First-principles data

DFT-PBEsol run on orthorhombic antipolar ZrO₂ (space group No. 61, Pbca) containing aluminum on 6.25% and tantalum on 6.25% of its cation sites, epitaxial constraint: polar phase (001), biaxial strain +2%, orientation of lowest energy for this phase, 1 SQS, Zr₂₈Al₂Ta₂O₆₄ (remark: not checked against measurements) finished: E − E(monoclinic film) = 91.7 meV per formula unit
r²SCAN+rVV10 run on vacancy-compensated Sr-doped ZrO₂ in the antipolar Pbca structure, 6.25% Sr on cation sites, 3.12% V_O on O sites, epitaxial constraint: polar phase (111), biaxial strain +2%, orientation of lowest energy for this phase, 1 SQS, Zr₃₀Sr₂O₆₂ (remark: not checked against measurements) finished: E − E(monoclinic film) = -26.2 meV per formula unit